Computed values

## CuNi₂TeO₆ (#146)
r2SCAN results
remark: doubtful
highest spin magnetic moment among all atomic sites: 1.654 Bohr magnetons

## Ir₄NbSn₇ (#38), mid pair
PBEsol results
remark: doubtful
pair binding energy (negative = bound): 0.204 eV